intermediate in the gas-phase formation of TaF4I and AlFI2 from TaF5 and AlI3 via ligand exchange, singlet spin state, old bonds retained alongside the new
functional: ωB97X-D3(BJ)
r_Al–F (bond formed during the reaction): 1.80 Å
Mayer bond order for the aluminum–fluorine bond established in the course of the reaction: 0.62

transition structure for the gas-phase insertion reaction between AlF3 and SiH2 to give Al(SiH2F)F2, elementary reaction 2 of 2 in the spin-singlet route
functional: ωB97X-D3(BJ)
d(Al–F) for the bond broken by the reaction: 2.08 Å
Mayer bond order (MBO) of the Al–F bond cleaved during the reaction: 0.33
r_Al–Si (bond formed during the reaction): 2.33 Å
Mayer bond order for the aluminum–silicon bond established in the course of the reaction: 0.91
r_Si–F (bond formed during the reaction): 1.74 Å
Mayer bond order for the silicon–fluorine bond established in the course of the reaction: 0.72

transition state for the gas-phase ligand-exchange reaction IrF6 + Al(C2H5)3 → Ir(C2H5)F5 + Al(C2H5)2F, quartet path, step 1 of 2
functional: ωB97X-D3(BJ)
r_Al–F (bond formed during the reaction): 1.83 Å
Mayer bond order for the aluminum–fluorine bond established in the course of the reaction: 0.59

bimolecular gas-phase exchange AlF3 + AlCl3 → AlClF2 + AlCl2F
functional: ωB97X-D3(BJ)
Al–F bond distance (reacting bond, first reactant): 1.64 Å
Mayer bond order (MBO) of the reactive Al–F bond in the first reactant: 1.15
Hirshfeld atomic charge on aluminum in reactant 1: 0.86 e
R_Al–Cl (reacting bond in reactant 2): 2.07 Å
Mayer bond order (MBO) of the reactive Al–Cl bond in the second reactant: 1.27
Hirshfeld charge of the aluminum atom in the second reactant: 0.54 e

transition state for the gas-phase ligand-exchange reaction SiF4 + Al(C2H5)3 → SiF3CH2CH3 + Al(C2H5)2F, singlet reaction channel
functional: ωB97X-D3(BJ)
distance between the Al and F atoms of the bond being made: 1.96 Å
Mayer bond order (MBO) of the Al–F bond being formed: 0.35

prereaction complex for the ligand exchange MoO2F2(g) + Al(CH3)2Cl(g) → MoO2ClF(g) + Al(CH3)2F(g), spin singlet
functional: ωB97X-D3(BJ)
r_Al–F (bond formed during the reaction): 4.26 Å
Mayer bond order for the aluminum–fluorine bond established in the course of the reaction: 0.00

gaseous AlF3⁻, doublet, anion of: aluminium trifluoride
functional: ωB97X-D3(BJ)
central atom–ligand distance d(Al–F): 1.708 Å
angle between two Al–F bonds: 109 degrees

intermediate in the gas-phase formation of MoHF5 and AlH2F from MoF6 and AlH3 via ligand exchange, singlet spin state, old bonds retained alongside the new
functional: ωB97X-D3(BJ)
r_Al–F (bond formed during the reaction): 1.75 Å
Mayer bond order for the aluminum–fluorine bond established in the course of the reaction: 0.70